Computed values

We ran r2SCAN meta-GGA on AlZnCuCo (space group Cmm2) and found that its density of states within about 0.4 eV of the Fermi level is 0.354 states/eV per atom, its spin polarisation near the Fermi level is -4.09 %, its highest zone-centre vibration of the computed cell is 344.4 cm⁻¹ and its largest spin moment on one atom is 0.898 μB.

We ran GGA-PBEsol on Ta₂MgO₆ (space group C2/m) and found that its shear modulus (Hill average) is 48.14 GPa, its Young's modulus (Hill average) is 127.0 GPa, its Poisson's ratio (Hill average) is 0.319, its longitudinal speed of sound in a polycrystal is 5.013 km/s and its transverse speed of sound in a polycrystal is 2.583 km/s.

When RuCeBa₂O₆ (space group Fm3̄m) is calculated with r2SCAN meta-GGA, the volume is 15.0 Å³/atom.

When RhTa (space group P2₁/m) is calculated with GGA-PBEsol, the bulk modulus is 251 GPa.

We ran HISS on CaLa2Zn (space group P4/mmm) and found that its computed band gap is 0.00 eV.

When BaCaSb (space group P4/nmm) is calculated with PET-OMat-S (machine-learned potential), the lowest optical phonon at the zone centre (negative if imaginary) is 52.41 cm⁻¹.

When Hg₃ZnMg₂Se₃Te₃ (space group Cm) is calculated with GGA-PBEsol, the volume is 29.7 Å³/atom.

When Sc₄S₄TeSe (space group C2/m) is calculated with PET-MAD-S 1.6 (machine-learned potential), the lowest optical phonon at the zone centre (negative if imaginary) is 50.47 cm⁻¹.